DFT results

Crystal  Theory  r_Ru–Si (new bond in product 1) [Å]  Mayer bond index for the Ru-Si bond formed in the first product  Charge on Ru in the first product from Hirshfeld population analysis [e]  Length of the newly formed Si–Cl bond in the second product [Å]  BO_Mayer(Si–Cl) of the new bond in product 2  Partial atomic charge of silicon in the second product (Hirshfeld method) [e]
gas-phase conversion of RuCl4 to Ru(SiCl3)Cl3 via silylation by Si2Cl6 with release of SiCl4  ωB97X-D3(BJ)  2.26  1.07  0.36  2.02  1.25  0.34